Task: estimate the LDA on PBEsol geometries result for vacancies created by randomly removing Si atoms in orthorhombic Ni2Si (Pnma) (12.0 per 100 lattice sites, or 36% of the Si sites, begun with parallel moments) (remark: the lattice partly rebuilt itself on relaxing; not fully relaxed).
Answer: magnetic moment magnitude averaged over atoms 0.00 μB and maximum absolute atomic magnetic moment 0.01 μB

Q: What does GGA-PBEsol give for Si randomly substituted for Co in orthorhombic Co2Si (Pnma) (3.1 per 100 lattice sites, or 5% of the Co sites, begun with parallel moments) (remark: any ferromagnetism of this host is weak, and may not be real)?
A: The magnetic moment magnitude averaged over atoms is 0.14 μB and the maximum absolute atomic magnetic moment is 0.48 μB.

Q: What does GGA-PBEsol give for vacancies created by randomly removing Al atoms in cubic AlCo (Pm-3m) (2.8 per 100 lattice sites, or 6% of the Al sites, begun with parallel moments)?
A: The magnetic moment magnitude averaged over atoms is 0.00 μB and the maximum absolute atomic magnetic moment is 0.46 μB.

Q: What does GGA-PBEsol give for vacancies created by randomly removing Al atoms in orthorhombic Al3Ni5 (Cmmm) (6.2 per 100 lattice sites, or 17% of the Al sites, begun with parallel moments)?
A: The magnetic moment magnitude averaged over atoms is 0.00 μB and the maximum absolute atomic magnetic moment is 0.03 μB.

Task: estimate the LDA on PBEsol geometries result for antisite disorder in OsAl (Pm-3m) (long-range order parameter 0.75, where 1 is ordered and 0 random, begun with parallel moments) (remark: relaxed without spin).
Answer: magnetic moment magnitude averaged over atoms 0.00 μB and maximum absolute atomic magnetic moment 0.50 μB

Q: What does GGA-PBEsol give for antisite disorder in CoSi (P213) (long-range order parameter 0.90, where 1 is ordered and 0 random, begun with parallel moments)?
A: The magnetic moment magnitude averaged over atoms is 0.05 μB and the maximum absolute atomic magnetic moment is 1.53 μB.